Computed values

- LiPtLa₂Mg₄ (Amm2, no. 38): PBEsol minimum optical phonon frequency ω_min at the Γ point (imaginary modes negative) 66.08 cm^-1
- AlSc₄AgSe₈ (P4̄2m, no. 111): PBEsol minimum optical phonon frequency ω_min at the Γ point (imaginary modes negative) 13.63 cm^-1
- PdCs₂S₂ (Immm, no. 71): SevenNet-l3i5+D3(BJ) (machine-learned potential) minimum optical phonon frequency ω_min at the Γ point (imaginary modes negative) 47.48 cm^-1
- IrU₂C₂ (I4/mmm, no. 139): MACE-MPA-0 (machine-learned potential) minimum optical phonon frequency ω_min at the Γ point (imaginary modes negative) 83.10 cm^-1
- Pt₅MnSb (P4/mmm, no. 123): PBEsol minimum optical phonon frequency ω_min at the Γ point (imaginary modes negative) 75.36 cm^-1
- disodium hexafluorotitanate (P3̄1m, no. 162): PBEsol minimum optical phonon frequency ω_min at the Γ point (imaginary modes negative) 40.83 cm^-1, average ε∞ 2.231, orientationally averaged refractive index in the long-wavelength limit 1.494, refractive index difference ne − no 0.014; vs experiment: Na2TiF6 (P321): refractive index = 1.419 (at 589 nm, middle principal value)
- MgCo4Ga3 (P4/mmm): rVV10 minimum optical phonon frequency ω_min at the Γ point (imaginary modes negative) 124.3 cm^-1
- Au₃Ag₅ (P2/m, no. 10): EAM (force field) minimum optical phonon frequency ω_min at the Γ point (imaginary modes negative) 57.04 cm^-1
- CuFe₃O (Pm3̄m, no. 221): r2SCAN minimum optical phonon frequency ω_min at the Γ point (imaginary modes negative) 75.20 cm^-1
- Al₂Ta₂Ti (P4/mbm, no. 127): PBEsol minimum optical phonon frequency ω_min at the Γ point (imaginary modes negative) 91.41 cm^-1
- NiUP₂ (P4/nmm, no. 129): PBEsol minimum optical phonon frequency ω_min at the Γ point (imaginary modes negative) 78.63 cm^-1
- lithium hexafluorohafnate (P3̄1m, no. 162), 9 GPa: r2SCAN minimum optical phonon frequency ω_min at the Γ point (imaginary modes negative) 140.0 cm^-1, average ε∞ 2.311, orientationally averaged refractive index in the long-wavelength limit 1.520, refractive index difference ne − no 0.002
- Ag₂AuSe₂ (C2/m, no. 12): PET-OMat-S (machine-learned potential) (remark: doubtful: it relaxed to a cell whose proportions differ from the given one's by over 8%) minimum optical phonon frequency ω_min at the Γ point (imaginary modes negative) 19.89 cm^-1
- C28H20N2O4 (C2/c): rVV10 minimum optical phonon frequency ω_min at the Γ point (imaginary modes negative) 29.92 cm^-1
- BaCu2S2 (I4/mmm), +1.5% uniaxial strain along [110], other dimensions held: vdW-DF-cx minimum optical phonon frequency ω_min at the Γ point (imaginary modes negative) 77.57 cm^-1
- Al₂Te₂S₃ (C2/m, no. 12): MACE-MPA-0+D3(BJ) (machine-learned potential) minimum optical phonon frequency ω_min at the Γ point (imaginary modes negative) -35.73 cm^-1
- Zn₂CdMgO₄ (Pm, no. 6): PBEsol minimum optical phonon frequency ω_min at the Γ point (imaginary modes negative) 67.12 cm^-1
- Al₄NP₂Sb (Pm, no. 6): PET-MAD-S 1.6 (machine-learned potential) minimum optical phonon frequency ω_min at the Γ point (imaginary modes negative) 77.54 cm^-1
- C₆H₈I₄Hg₂N₂ (P1̄, no. 2): r²SCAN+D4 minimum optical phonon frequency ω_min at the Γ point (imaginary modes negative) 15.34 cm^-1, average ε∞ 3.700, orientationally averaged refractive index in the long-wavelength limit 1.924
- Zn₃SiS₂F₆ (P3̄m1, no. 164): SevenNet-l3i5+D3(BJ) (machine-learned potential) minimum optical phonon frequency ω_min at the Γ point (imaginary modes negative) -99.65 cm^-1
- C₃Br₃N₃ (C2/c, no. 15): rVV10 minimum optical phonon frequency ω_min at the Γ point (imaginary modes negative) 13.73 cm^-1
- Al₃Ga₂PdHg₃ (P6̄2m, no. 189): PET-MAD-S 1.6 (machine-learned potential) minimum optical phonon frequency ω_min at the Γ point (imaginary modes negative) 35.27 cm^-1
- Ni₇Fe₂ (P3̄1m, no. 162): EAM (force field) minimum optical phonon frequency ω_min at the Γ point (imaginary modes negative) 112.2 cm^-1
- Sc₆O₆SeS₂ (P3̄1m, no. 162): MACE-MPA-0 (machine-learned potential) minimum optical phonon frequency ω_min at the Γ point (imaginary modes negative) 137.2 cm^-1
- Pd₂FeZr (I4/mmm, no. 139): HSEsol minimum optical phonon frequency ω_min at the Γ point (imaginary modes negative) 128.5 cm^-1
- V₃FeP₄ (Pm, no. 6): PET-OMat-S (machine-learned potential) minimum optical phonon frequency ω_min at the Γ point (imaginary modes negative) 170.2 cm^-1
- MnTaC (P6̄2m, no. 189): PET-OMat-S (machine-learned potential) minimum optical phonon frequency ω_min at the Γ point (imaginary modes negative) 135.9 cm^-1
- InIrZrMg (F4̄3m, no. 216): optB86b-vdW minimum optical phonon frequency ω_min at the Γ point (imaginary modes negative) 128.1 cm^-1
- Na₂Ag₂GeSn (P6̄m2, no. 187): SevenNet-l3i5 (machine-learned potential) minimum optical phonon frequency ω_min at the Γ point (imaginary modes negative) 27.74 cm^-1
- Pt₈NbTa (Cmmm, no. 65): PET-OMAD-S (machine-learned potential) minimum optical phonon frequency ω_min at the Γ point (imaginary modes negative) 56.64 cm^-1
- NaLiPb2Cl6 (R3): MACE-MPA-0 (machine-learned potential) minimum optical phonon frequency ω_min at the Γ point (imaginary modes negative) 50.04 cm^-1
- C6H10N2O4 (Ibam), at 4.5 GPa: rVV10 minimum optical phonon frequency ω_min at the Γ point (imaginary modes negative) 89.39 cm^-1